| crystal | measured | theory | valence offset (film less substrate) [eV] | conduction offset (film less substrate) [eV] |
|---|---|---|---|---|
| hexagonal BN(0001) on a rhombohedral SbI₃(0001) substrate | - | r2SCAN+rVV10 with HSE06 band edges | -0.386 | 2.94 |
| cubic KZnF₃(110) on an orthorhombic LaGaO₃(001) substrate, coincidence cell 2 | - | r2SCAN+rVV10 with HSE06 band edges | -1.69 | -0.821 |
| rhombohedral Cs₂O(10-14) on a B1 LiH(100) substrate, coincidence cell 2 | - | r2SCAN+rVV10 with HSE06 band edges | 0.653 | -1.04 |
| hexagonal BN(0001) on a monoclinic Nb₂O₅(001) substrate | - | r2SCAN+rVV10 with HSE06 band edges | 2.49 | 3.90 |
| wurtz-stannite AgCd₂GaS₄(100) on a tetragonal PdS(100) substrate | - | r2SCAN+rVV10 with HSE06 band edges | -0.0545 | 1.29 |
| orthorhombic MoO₃(100) on a hexagonal WS₂(0001) substrate | - | r2SCAN+rVV10 with HSE06 band edges | -2.36 | -0.664 |
| Fm-3m NaBr(110) on C2/m BaBiO3(10-1) | - | r2SCAN+rVV10 with HSE06 band edges | -2.35 | 2.40 |
| rhombohedral Al₂O₃(0001) on a cubic GaAs(111)A substrate, coincidence cell 2 | the interface of GaAs with Al2O3: valence band offset 3.67 eV (GaAs's edge is the higher, film, HR-XPS core-level), conduction band offset 2.09 eV (Al2O3's edge is the higher, (100) face, ALD film on S-passivated n-GaAs, XPS and energy loss) | r2SCAN+rVV10 with HSE06 band edges | -4.23 | 2.66 |
| hexagonal GaN(10-10) on a 6H SiC(10-10) substrate, coincidence cell 3 | - | r2SCAN+rVV10 with HSE06 band edges | -0.818 | -0.533 |
| cubic SrSe(100) on an orthorhombic Si₂CN₄(100) substrate | - | r2SCAN+rVV10 with HSE06 band edges | 0.825 | -2.00 |
| Fd-3m La2Sn2O7(100) on Cmc21 K2S3(010) | - | r2SCAN+rVV10 with HSE06 band edges | 0.0226 | 2.10 |
| cubic RbF(100) on a tetragonal PbTiO₃(100) substrate, coincidence cell 2 | - | r2SCAN+rVV10 with HSE06 band edges | -3.85 | 1.03 |
| R-3c Ga2O3(10-11) on R-3c TeO3(10-11), fit 3 | - | r2SCAN+rVV10 with HSE06 band edges | 0.659 | 2.15 |
| P-3m1 CaO2H2(0001) on Pbam PbZrO3(011) | - | r2SCAN+rVV10 with HSE06 band edges | -1.42 | 1.19 |
| rhombohedral Al₂O₃(11-23) on a cubic MnS(100) substrate, coincidence cell 2 | - | r2SCAN+rVV10 with HSE06 band edges | -3.27 | 2.10 |
| cubic InP(111)B on a hexagonal CdS(0001)A substrate | the interface of CdS with InP: conduction band offset 0.56 eV (in size, p-InP on N-CdS, C-V intercept); the interface of InP with CdS: valence band offset 0.77 eV (InP's edge is the higher, (110) face, crystalline CdS on InP(110), photoemission) | r2SCAN+rVV10 with HSE06 band edges | 0.618 | -0.192 |
| I-4 InPS4(100) on P42/mnm MgF2(100), fit 2 | - | r2SCAN+rVV10 with HSE06 band edges | 3.69 | -2.47 |
| hexagonal MoS₂(0001) on an orthorhombic SrSi₆N₈(010) substrate | - | r2SCAN+rVV10 with HSE06 band edges | 1.22 | -1.78 |
| wolframite-type InNbO₄(110) on a cubic PbS(110) substrate | - | r2SCAN+rVV10 with HSE06 band edges | -3.26 | 1.16 |
| Fm-3m CsF(100) on Fm-3m PbS(100), fit 2 | - | r2SCAN+rVV10 with HSE06 band edges | -3.35 | 3.55 |
| α-CaF₂(110) on a cubic antiperovskite K₃OI(100) substrate, coincidence cell 2 | - | r2SCAN+rVV10 with HSE06 band edges | -5.05 | 2.08 |
| Pnma MoO3(100) on F-43m ZnSe(110) | - | r2SCAN+rVV10 with HSE06 band edges | -2.97 | -2.11 |
| cubic ZnS(110) on a trigonal CaMg₂As₂(0001) substrate | - | r2SCAN+rVV10 with HSE06 band edges | -1.37 | 0.187 |
| NaCl-type KI(100) on a tetragonal K₂PdCl₄(001) substrate | - | r2SCAN+rVV10 with HSE06 band edges | 1.59 | 3.26 |
| cubic NaCl(100) on a cubic PbTe(100) substrate | - | r2SCAN+rVV10 with HSE06 band edges | -3.09 | 3.21 |
| Fm-3m BaTe(100) on Fm-3m SrSe(100) | - | r2SCAN+rVV10 with HSE06 band edges | 0.544 | -0.352 |
| trigonal MgBr₂(0001) on a rhombohedral Sb₂Te₂Se(0001) substrate | - | r2SCAN+rVV10 with HSE06 band edges | -3.13 | 2.12 |
| t-ZrO₂(101) on a zircon-type YVO₄(100) substrate | - | r2SCAN+rVV10 with HSE06 band edges | -0.0507 | 1.19 |
| orthorhombic CaTiO₃(010) on a tetragonal K₂HgO₂(001) substrate | - | r2SCAN+rVV10 with HSE06 band edges | 0.503 | 1.14 |
| cubic KZnF₃(100) on a cubic KMnF₃(100) substrate | - | r2SCAN+rVV10 with HSE06 band edges | -2.41 | -1.11 |
| Pnma CaZrO3(010) on Amm2 BaTiO3(100) | - | r2SCAN+rVV10 with HSE06 band edges | -0.432 | 1.69 |
| rhombohedral CdCl₂(0001) on a tetragonal Ga₂Te₅(100) substrate | - | r2SCAN+rVV10 with HSE06 band edges | -2.87 | 0.495 |